First-principles data

Calculations on Sn on Si's site next to interstitial Na in alpha-quartz SiO2 [P3221] (charge 0, spin 1/2, about C1 symmetry, nucleus: O with 1 Si at 1.59 Å, 1 Sn at 2.03 Å and 1 Na at 2.19 Å, 2.03 Å from the atom with the most spin) with HSE yield a principal ¹⁷O hyperfine value (smallest in size) of -18.8 MHz, a principal ¹⁷O hyperfine value (middle in size) of -18.9 MHz, a principal ¹⁷O hyperfine value (largest in size) of -31.9 MHz and a core-polarization part of the isotropic ¹⁷O hyperfine coupling of 2.84 MHz. With HSE, we obtain for Pd at the Sn position (PdSn) in tetragonal rutile SnO$_2$ (charge -1, spin 1/2, about C2h symmetry, nucleus: O with 1 Pd at 2.03 Å and 2 Sn at 2.05 Å, 2.03 Å from the atom with the most spin, mean of 2 alike) a principal ¹⁷O hyperfine value (smallest in size) of -19.5 MHz, a principal ¹⁷O hyperfine value (middle in size) of -19.8 MHz, a principal ¹⁷O hyperfine value (largest in size) of -26.7 MHz and a core-polarization part of the isotropic ¹⁷O hyperfine coupling of 1.06 MHz. With HSE, we obtain for the H interstitial adjacent to Al at the Ti position ($\mathrm{H_{i}}$–$\mathrm{Al_{Ti}}$) in rutile TiO$_2$ (charge -1, spin 1/2, about C1 symmetry, nucleus: O with 3 Ti at 1.88 to 2.03 Å, 2.03 Å from the atom with the most spin) a principal ¹⁷O hyperfine value (smallest in size) of 0.66 MHz, a principal ¹⁷O hyperfine value (middle in size) of 7.51 MHz, a principal ¹⁷O hyperfine value (largest in size) of 8.92 MHz and a core-polarization part of the isotropic ¹⁷O hyperfine coupling of -1.05 MHz. With HSE, we obtain for Cu at the Y position (CuY) in cubic Y$_2$O$_3$ (charge +2, spin 1, on the Y site with 6 O at a mean 2.28 Å, about C1 symmetry, nucleus: O with 3 Y at 2.30 to 2.36 Å, with the most spin, mean of 2 alike) (remark: a lower, rearranged state exists) a principal ¹⁷O hyperfine value (smallest in size) of 40.5 MHz, a principal ¹⁷O hyperfine value (middle in size) of 42.0 MHz, a principal ¹⁷O hyperfine value (largest in size) of -148 MHz and a core-polarization part of the isotropic ¹⁷O hyperfine coupling of 53.8 MHz. Calculations on Ta on Zr's site in monoclinic ZrO2 [P21/c] (charge 0, spin 1/2, about C1 symmetry, nucleus: O with 1 Ta at 2.05 Å and 2 Zr at 2.05 to 2.17 Å, 2.05 Å from the atom with the most spin) with HSE yield a principal ¹⁷O hyperfine value (smallest in size) of -1.48 MHz, a principal ¹⁷O hyperfine value (middle in size) of 6.02 MHz, a principal ¹⁷O hyperfine value (largest in size) of 6.55 MHz and a core-polarization part of the isotropic ¹⁷O hyperfine coupling of 0.22 MHz. Calculations on Co at the Hf position (CoHf) in HfZrO$_4$ [Pc, monoclinic] (polar orthorhombic phase, Hf and Zr in alternate (001) planes, charge 0, spin 5/2, about C1 symmetry, nucleus: O with 1 Co at 2.09 Å, 1 Hf at 2.10 Å and 2 Zr at 2.12 to 2.23 Å, 2.09 Å from the atom with the most spin) with HSE (remark: a lower, rearranged state exists) yield a principal ¹⁷O hyperfine value (smallest in size) of -5.67 MHz, a principal ¹⁷O hyperfine value (middle in size) of -6.01 MHz, a principal ¹⁷O hyperfine value (largest in size) of -18.0 MHz and a core-polarization part of the isotropic ¹⁷O hyperfine coupling of 2.94 MHz. With HSE, we obtain for the H interstitial adjacent to Y at the Zr position ($\mathrm{H_{i}}$–$\mathrm{Y_{Zr}}$) in zircon (ZrSiO$_4$) (charge -1, spin 1/2, about C1 symmetry, nucleus: O with 1 Si at 1.61 Å and 2 Zr at 2.20 to 2.22 Å, 2.22 Å from the atom with the most spin) (remark: this charge is never the stable one) a principal ¹⁷O hyperfine value (smallest in size) of 2.73 MHz, a principal ¹⁷O hyperfine value (middle in size) of 7.56 MHz, a principal ¹⁷O hyperfine value (largest in size) of 8.01 MHz and a core-polarization part of the isotropic ¹⁷O hyperfine coupling of 0.50 MHz. With HSE, we obtain for Ge at the Al position adjacent to Cl at the O position (GeAl–ClO) in alpha-Al$_2$O$_3$ (charge +1, spin 1/2, about C1 symmetry, nucleus: O with 3 Al at 1.83 to 1.97 Å and 1 Ge at 2.01 Å, 2.01 Å from the atom with the most spin) (remark: this charge is never the stable one) a principal ¹⁷O hyperfine value (smallest in size) of -108 MHz, a principal ¹⁷O hyperfine value (middle in size) of -108 MHz, a principal ¹⁷O hyperfine value (largest in size) of -174 MHz and a core-polarization part of the isotropic ¹⁷O hyperfine coupling of 16.4 MHz.